At the DFT-r2SCAN level, InAuMg$_{6}$ (P-6m2, no. 187) shows an EFG tensor eigenvalue V$_{zz}$ for In of -2.39 ×10²¹ V/m², an indium electric field gradient (EFG) asymmetry parameter of 0.00, an absolute value of the nuclear quadrupole coupling constant of indium of 44.7 MHz and a max. NQR freq. (In) of 7.45 MHz.

At the DFT-r2SCAN level, Zr$_{6}$Hf$_{3}$O (Cmc2$_{1}$, no. 36) shows a 5d-projected electron count per Hf site in the occupied bands of 2.9, a band center ε_5d − E$_{F}$ of occupied Hf states of -1.61 eV, a 4d-projected electron count per Zr site in the occupied bands of 3.0, a band center ε_4d − E$_{F}$ of occupied Zr states of -1.59 eV, a 2p-projected electron count per O site in the occupied bands of 4.8 and a band center ε_2p − E$_{F}$ of occupied O states of -7.28 eV.

According to DFT-r2SCAN, AuSr$_{4}$O$_{6}$ (R-3c, no. 167) has a crystal density of 6.37 g/cm^3.

According to r2SCAN+U+rVV10, FrVBr3 (P63/mmc) has a calculated smallest direct gap of 3.14 eV and a calculated E$_{g}$ (with SOC) of 3.12 eV.